Calculated properties

r²SCAN gives K₂HgBr₃Cl (Cm) a maximum zone-centre phonon frequency ω_max of the modelled cell of 246.9 cm⁻¹.
EAM (force field) gives TaFeNi₂ (I4/mmm) a maximum zone-centre phonon frequency ω_max of the modelled cell of 295.6 cm⁻¹.
HSE06 predicts that Cd₂HgZnTe₃S (Pmm2) has a maximum zone-centre phonon frequency ω_max of the modelled cell of 253.9 cm⁻¹.
r²SCAN gives Mg₃N₂ (R3̄c) a maximum zone-centre phonon frequency ω_max of the modelled cell of 565.2 cm⁻¹.